Calculated properties

Mo Σ7 (321)[1̄11] symmetric tilt GB (bcc) containing Sb, substitutional at the most compressed Mo site, one solute per 0.93 nm²
functional: r2SCAN
remark: this method missed its lab check
solute segregation energy, referenced to a substitutional site in bulk Mo (negative values favour segregation): -0.63 eV